Calculated properties

compound  symmetry  system  method  atomic volume [Å³ per atom]
SbSrZr  I4/mmm, tetragonal  +1.2% (001) biaxial strain  DFT (PBEsol)  28.9
NbCr2MnO8  Cm  -  SevenNet-l3i5 (machine-learned potential)  12.5